DFT results

Compound	Space group	Theory	Electron effective mass m* [m₀]
HfPN₃	Amm2	GLLB-SC	0.54